Simulation summary

Crystal	Space group	Functional	Result
BaGa2O4	Cc	HSE	calculated minimum direct band gap 4.70 eV; calculated band gap with SOC 4.67 eV
Ba2AgScO4	P4/mmm	r²SCAN shifted to the HSE06 gap	energy at which direct absorption first reaches 1 per micrometre 3.42 eV; calculated E_onset − Eg 0.25 eV; energy at which direct absorption first reaches 10 per micrometre 4.01 eV; absorption coefficient at 589 nm from direct transitions 0.00 per μm; η_max of an ideal 0.5 μm thick solar cell (direct transitions only) 1.5 %
Rb2Na2HgAs2	R-3m	r²SCAN+rVV10	average electron effective mass 0.27 m0
Na8GeSi6O18	R-3m	r²SCAN	mh (∥ ab) 8.2 m0; mh* along c 14 m0